* CaTiO3 (R-3): HSE06 calculated lowest direct bandgap 5.48 eV, crystallographic density D_x 3.74 g/cc, energy above the lowest-energy combination of other phases 34 meV atom⁻¹ [experiment: CaTiO3 (Pnma): density 4.1 g/cm³ (293 K); CaTiO3 (orthorhombic perovskite, Pnma): smallest direct gap 3.5 eV (Gamma-Gamma, approximate)]
* orthorhombic NaYSiS₄ (Ama2, no. 40): HSEsol calculated lowest direct bandgap 3.59 eV, crystallographic density D_x 3.04 g/cc
* orthorhombic BaCu₂O₄ (Cmmm, no. 65): r2SCAN calculated lowest direct bandgap 1.33 eV
* rhombohedral Rb₂AgAs₇ (R3, no. 146): HSEsol calculated lowest direct bandgap 2.02 eV, crystallographic density D_x 4.17 g/cc
* Ba2PbTiO6 (P4/mmm): HSE06 calculated lowest direct bandgap 1.66 eV, crystallographic density D_x 7.38 g/cc
* orthorhombic KCuO₂ (Cmcm, no. 63): r2SCANh calculated lowest direct bandgap 2.81 eV, crystallographic density D_x 3.27 g/cc
* Cs5I4Br (I4/m): HSE06 calculated lowest direct bandgap 4.87 eV, crystallographic density D_x 3.59 g/cc, energy above the lowest-energy combination of other phases 5 meV atom⁻¹
* CsRbCr2F6 (P4/m): r2SCAN+U calculated lowest direct bandgap 2.36 eV
* orthorhombic BaHgO₂ (Pnnm, no. 58): HSEsol calculated lowest direct bandgap 4.36 eV, crystallographic density D_x 7.54 g/cc, energy above the lowest-energy combination of other phases 68 meV atom⁻¹
* orthorhombic Fe₂NiBe₄Si₂ (Fddd, no. 70): HSE06 calculated lowest direct bandgap 1.01 eV
* NaTlF4 (P3): HSE06 calculated lowest direct bandgap 4.21 eV
* triclinic Cs₂K₄TlP₃ (P1, no. 1): HSE06 calculated lowest direct bandgap 1.34 eV